Simulation summary

With DFT-r2SCAN, we obtain for an O atom (bonded to 2 In and 2 Zn at 1.99 to 2.46 Å) in amorphous In-Zn mixed oxide with a molar In-to-Zn ratio of 1:3 (defect-free, quenched sample 2) (remark: such values missed their lab check; a learned potential made the glass) a quadrupole coupling C_Q of ¹⁷O of 1.64 MHz and a field-gradient asymmetry η of 0.78.
With LAK on r²SCAN geometries, we obtain for an O atom (bonded to 2 In and 2 Zn at 1.92 to 2.30 Å) in InGaZnO4 quenched into the amorphous state at 270 K ps⁻¹ (defect-free, quenched sample 3) (remark: such values missed their lab check; a learned potential made the glass) a quadrupole coupling C_Q of ¹⁷O of 0.89 MHz.
Calculations on an O atom (bonded to 1 In and 3 Zn; 3.14 Å from the defect) at interstitial H (charge -1; as H on metal; nearest metals In at 1.8 Å, Zn at 2.2 Å, Zn at 2.5 Å, Zn at 3.2 Å and In at 3.3 Å) in amorphous In-Ga-Zn oxide (In:Ga:Zn = 5:1:6) with HSE06 on r²SCAN geometries (remark: such values missed their lab check; a learned potential made the glass; usually not the lowest form at this charge) yield a quadrupole coupling C_Q of ¹⁷O of 3.60 MHz.
With DFT-r2SCAN, we obtain for an O atom (bonded to 2 In and 2 Zn; 3.32 Å from the defect) at an O vacancy (charge +2; the missing O was bonded to 3 In and 1 Ga; nearest metals In at 2.2 Å, In at 2.4 Å, Ga at 2.6 Å, In at 2.8 Å and In at 3.8 Å) in amorphous In-Ga-Zn-O (In:Ga:Zn = 4:1:1) (remark: such values missed their lab check; a learned potential made the glass) a quadrupole coupling C_Q of ¹⁷O of 1.63 MHz and a field-gradient asymmetry η of 0.40.
With LAK on r²SCAN geometries, we obtain for an O atom (bonded to 1 In and 2 Ga; to 1 In, 1 Ga and 1 Zn without the defect; 2.31 Å from the defect) at an O vacancy (charge +2; the missing O was bonded to 1 In and 2 Ga; nearest metals Ga at 2.2 Å, In at 2.6 Å, Ga at 3.0 Å, Zn at 3.4 Å and In at 3.5 Å) in amorphous In-Ga-Zn oxide (In:Ga:Zn = 1:3:2) (remark: such values missed their lab check; a learned potential made the glass; includes a lasting rearrangement of the glass) a quadrupole coupling C_Q of ¹⁷O of 5.04 MHz.
Calculations on an O atom (bonded to 2 In and 2 Zn; 3.73 Å from the defect) at interstitial H (charge +1; as a hydroxyl; nearest metals Zn at 2.3 Å, In at 2.6 Å, In at 2.6 Å, Zn at 2.6 Å and In at 3.0 Å) in amorphous In-Ga-Zn-O (In:Ga:Zn = 4:2:3) with LAK on r²SCAN geometries (remark: such values missed their lab check; a learned potential made the glass; the structure isn't a minimum in HSE06; includes a lasting rearrangement of the glass) yield a quadrupole coupling C_Q of ¹⁷O of 2.63 MHz.
Calculations on an O atom (bonded to 3 In; 3.70 Å from the defect) at an O vacancy holding one H (charge +1; as H on metal; the missing O was bonded to 1 In and 2 Ga; nearest metals Ga at 2.1 Å, Ga at 2.4 Å, In at 2.7 Å, Zn at 3.2 Å and Zn at 3.2 Å) in amorphous In-Ga-Zn-O (In:Ga:Zn = 2:1:2) with LAK on r²SCAN geometries (remark: such values missed their lab check; a learned potential made the glass) yield a quadrupole coupling C_Q of ¹⁷O of 3.64 MHz.
Calculations on an O atom (bonded to 3 In; 3.12 Å from the defect) at an O vacancy (charge 0; the missing O was bonded to 3 In; nearest metals In at 1.9 Å, In at 2.4 Å, In at 3.1 Å, In at 3.7 Å and In at 3.8 Å) in amorphous In2O3 with DFT-r2SCAN (remark: such values missed their lab check; a learned potential made the glass; the structure isn't a minimum in HSE06; it may ionize in a larger cell; includes a lasting rearrangement of the glass) yield a quadrupole coupling C_Q of ¹⁷O of 4.36 MHz and a field-gradient asymmetry η of 0.42.